When ZrCu (space group #63) (+1.5% biaxial strain in the (100) plane) is calculated with PET-OMat-S (machine-learned potential), the energy relative to the unstrained structure is 3.923 meV/atom and the half-trace of the in-plane stress tensor (compression negative) is 2.604 GPa.